Computed values

Mn2Cr3WB8 (C2); r²SCAN; density of states within about 0.4 eV of the Fermi energy: 0.472 states/eV per atom; spin polarisation in the vicinity of the Fermi level: 18.17 %; maximum atom-resolved spin moment: 2.485 μB
TaNiSi (Pnma), neutral Si-on-Ni antisite, 24-atom cell; PBEsol; density of states within about 0.4 eV of the Fermi energy: 0.430 states/eV per atom
monoclinic LaY2Ni9 (C2/m, monoclinic), Co at the Ni position (Co(Ni)) (site 3 of 3), 1 out of 27; PBEsol; density of states within about 0.4 eV of the Fermi energy: 0.968 states/eV per atom; spin polarisation in the vicinity of the Fermi level: -13.05 %; total spin magnetic moment of the cell: 3.485 μB; maximum atom-resolved spin moment: 0.992 μB
monoclinic Ba3In2As4 (C2/m, monoclinic); PBEsol; density of states within about 0.4 eV of the Fermi energy: 0.121 states/eV per atom
cubic RhPtSi (F-43m, cubic); HSE06; density of states within about 0.4 eV of the Fermi energy: 0.260 states/eV per atom
AlB2-type ScB2, Pb at the Sc position (Pb(Sc)), 4.17% Pb substitution; r2SCAN-L; density of states within about 0.4 eV of the Fermi energy: 0.284 states/eV per atom
Ni5Ga2Sb (I4/mmm); HSE06; density of states within about 0.4 eV of the Fermi energy: 0.365 states/eV per atom
tetragonal MnPdNiGa (I-4m2, tetragonal), Si at the Ga position (Si(Ga)), 20% Si substitution; LDA; density of states within about 0.4 eV of the Fermi energy: 0.624 states/eV per atom; spin polarisation in the vicinity of the Fermi level: -26.74 %; total spin magnetic moment of the cell: 20.17 μB; maximum atom-resolved spin moment: 3.379 μB